{"compound": "ReAlSi", "space_group": "Imm2", "method": "hybrid DFT (HSE06)", "theoretical smallest direct gap [eV]": 1.20}